Computed values

formula & symmetry & theory & result \\
\hline
Ba2MgIn2P4 & C2/m & r2SCAN+rVV10 shifted to the HSE06 gap & n$_b$(589 nm) 3.51; principal refractive index at 589 nm (axis inclined 25° to c) 3.53; n (λ = 589 nm, E at 43° to a) 3.76 \\
monoclinic Hf$_3$Zr$_2$TaN$_6$ & C2/m & r2SCAN & zz component of the Zr electric-field-gradient tensor in its principal axis system -0.93 ×10²¹ V/m²; η$_Q$(Zr) 0.31; magnitude of the Zr quadrupole coupling constant 3.95 MHz; highest-frequency Zr NQR line 1.16 MHz; zz component of the Ta electric-field-gradient tensor in its principal axis system -1.42 ×10²¹ V/m²; η$_Q$(Ta) 0.03 \\
rhombohedral BaAu$_4$In$_2$Al & R$\bar{3}$m & r2SCAN & n(In 5p) per atom summed over filled states 2.3; occupied In 5p band center relative to the Fermi level -3.23 eV; n(Al 3p) per atom summed over filled states 2.3; occupied Al 3p band center relative to the Fermi level -4.56 eV \\
Cs2CaSn2S4 & C2/m & r2SCAN+rVV10 & electron mass parallel to the b-axis 0.30 m0; electron m* at 21° relative to the a–b plane normal 0.59 m0; electron m* at 2° relative to [10$\bar{1}$] 1.3 m0 \\